DFT results

At the DFT-PBEsol level, Ti₂TaC₃ in Pnma, no. 62 shows a net moment of 0.00 μB/atom.